Simulation summary

| formula | symmetry | theory | basal-plane resistivity scaling figure of merit (ρ0λ) [10⁻¹⁶ Ω m²] | ρλ along the c-axis [10⁻¹⁶ Ω m²] |
|---|---|---|---|---|
| W-Ta compound WTa₂ | P3̄m1, trigonal | DFT (PBEsol) | 6.056 | 6.229 |